Simulation summary

formula  space group  functional  remark  energy of mixing from AgAu3Hg4S4 and AgAu3Hg4Se4 in the P-1 structure [meV/atom]
Hg4Au3AgSeS3  P1, No. 1  SOGGA  doubtful: it includes the strain energy of another functional's geometry  1.221
AgAu3Hg4Se3S  P1  HSE06  doubtful: it includes the strain energy of another functional's geometry  3.487